calcium magnesium carbide (CaMgC3) [No. 31] | PBEsol (remark: doubtful: the cell and its end members may not have kept one structure) | mixing enthalpy with respect to Pnnm Mg2C3 and Pnnm Ca2C3: 18.46 meV atom⁻¹